Simulation summary

[HSE06+D3(BJ)] Re2MoS5Te in Cm (remark: doubtful: the cell and its end members may not have kept one structure): formation energy referenced to the Cm phases of Mo3S5Te and Re3S5Te = -1.520 meV atom⁻¹
[optB86b-vdW] ReMo2S5Te in Cm (remark: doubtful: it includes the strain energy of another functional's geometry): formation energy referenced to the Cm phases of Mo3S5Te and Re3S5Te = 7.457 meV atom⁻¹